At the PBEsol level, Sr6TiO8 in Fm-3m shows a lowest optical phonon at the zone centre (negative if imaginary) of 70.87 cm⁻¹, a mean electronic relative permittivity of 3.920, a mean lattice thermal conductivity at 300 K of 3.795 W/(m K), a mean lattice thermal conductivity at 300 K with a single isotope of each element of 3.804 W/(m K), a long-wavelength refractive index (mean over directions) of 1.980 and a birefringence (extraordinary less ordinary index) of 0.000.